[vdW-DF3-opt2] Ti₂Pb₂O₅ [P4/mmm]: average volume per atom = 13.8 Å³ per atom